DFT results

When RuO(CH2CHCHCH2)* → Ru(CH2CHCHCH2)* + O* on Ru(10-15) is calculated with harmonic transition-state theory on optB88-vdW//rev-vdW-DF2 (remark: the same calculation in rev-vdW-DF2 missed its lab check on barriers; a bond is so stretched that an adsorbate may be little more than its pieces), the log10 of the forward rate constant in s⁻¹ at 200 °C is 10.1, the log10 of the forward rate constant in s⁻¹ at 300 °C is 10.5 and the log10 of the forward rate constant in s⁻¹ at 400 °C is 10.8.

When *CH3OH + *F → *CH3O + *HF on Mo(321) is calculated with harmonic transition-state theory on RPBE//rev-vdW-DF2, the 200 °C forward rate constant per site at unit coverages, log10(k/s⁻¹) is 5.5, the 300 °C forward rate constant per site at unit coverages, log10(k/s⁻¹) is 6.7, the 400 °C forward rate constant per site at unit coverages, log10(k/s⁻¹) is 7.6 and the log10 of the backward rate constant in site⁻¹ s⁻¹ at 300 °C and unit coverages is 9.0.